m-HfO$_{2}$, oxygen divacancy (Va$_\text{O}$–Va$_\text{O}$), charge -1, spin 1/2, on the O site with 4 Hf at a mean 2.20 Å and the O site with 4 Hf at a mean 2.20 Å, about Ci symmetry, nucleus: Hf with 5 O at 2.05 to 2.25 Å, with the most spin, mean of 2 alike
functional: DFT-HSE06
spin density integrated over the atom's Voronoi cell: 0.276 electrons
s-projected spin magnetization within the atom's PAW sphere: 0.002 electrons
local p-channel spin population (PAW-sphere projection): 0.005 electrons
atomic d spin population ρ$_{d}$ (PAW sphere): 0.154 electrons

diamond cubic Si (Fd-3m), Sn on Si's site next to interstitial H, charge 0, spin 1/2, about C3v symmetry, nucleus: Si with 4 Si at 2.34 to 2.36 Å and 1 H at 2.69 Å, 3.84 Å from the atom with the most spin, mean of 3 alike
functional: r²SCAN on HSE06 geometries
remark: this charge is never the stable one; sensitive to the k-mesh
spin density integrated over the atom's Voronoi cell: 0.035 electrons

4H-SiC (P63mc), interstitial C, 4H polytype, charge +1, spin 1/2, about C1 symmetry, nucleus: Si with 4 C at 1.83 to 1.88 Å, 2.58 Å from the atom with the most spin, mean of 2 alike
functional: r²SCAN on HSE06 geometries
spin density integrated over the atom's Voronoi cell: 0.034 electrons